Within HSE06, on the structure from r2SCAN+rVV10, of the electrons alone, at long wavelengths, BaLa2S4 [I-42d] is found to have a n_HSE06 of 2.505 and a birefringence at the HSE06 level of 0.026. Within HSE06, on the structure from r2SCAN, of the electrons alone, RbBe2F5 [P321] is found to have a n_HSE06 of 1.336 and a birefringence at the HSE06 level of 0.009. In the lab, RbBe2F5 (phase not stated) shows a refractive index of 1.332 (mean index). Within HSE06, on the structure from r2SCAN, of the electrons alone, at long wavelengths, NaAlSi3O8 [C2] is found to have a n_HSE06 of 1.470 and a birefringence at the HSE06 level of 0.013. Measurements on NaAlSi3O8 (albite, P-1) find a refractive index of 1.54 (at 589 nm, birefringent, single value) and a size of the birefringence of 0.008 (single crystal, visible). Within HSE06, on the structure from r2SCAN+rVV10, of the electrons alone, at long wavelengths, HgAlS2 [Pbam] is found to have a n_HSE06 of 2.425 and a birefringence at the HSE06 level of 0.276.